{"formula": "BiS2H", "sg": "Pnma", "xc": "r2SCAN shifted to the HSE06 gap+SOC", "refractive index along the a axis at 589 nm": 3.34, "index of refraction for b-polarized light (589 nm)": 4.14, "index of refraction for c-polarized light (589 nm)": 3.66}
{"formula": "CaCu2O4", "sg": "I41/amd", "xc": "r2SCAN shifted to the HSE06 gap", "RI at 589 nm (polarization ⊥ c)": 2.49, "index of refraction for c-polarized light (589 nm)": 1.73}